Simulation summary

Si(100)-2×1 fully covered by F-Si-Si-F dimers, recoil ejection of Si from the surface, kick along the outward normal to the Si atom, which has 4 Si-Si bonds to the surface and lies 2.71 Å below the highest atom, 1.18 nm² cell at 0 K / HSE06 on r2SCAN geometries (remark: the same calculation in r2SCAN missed its lab check on differences between elements' cohesive energies) / frozen-geometry removal energy E_rem of neutral Si 9.13 eV
initially bare Mo(100), then modified (added F: 10.1 per nm²), recoil ejection of Mo from the surface, kick along the outward normal to the Mo atom, which has 9 Mo-Mo and 2 Mo-F bonds to the surface and lies 1.43 Å below the highest atom, 0.79 nm² cell at 0 K / r2SCAN+rVV10 on r2SCAN geometries (remark: the same calculation in r2SCAN missed its lab check on differences between elements' cohesive energies) / frozen-geometry removal energy E_rem of neutral Mo 8.49 eV